First-principles data

According to PW91, β-WB [Cmcm] (at 10 GPa) has a DOS within ~0.2 eV of E_F of 0.388 states/eV per atom and an average Fermi velocity of 6.834 10⁵ m/s.
According to WC, Cd4Se3S [Pm-3m] (remark: doubtful) has a DOS within ~0.2 eV of E_F of 0.156 states/eV per atom.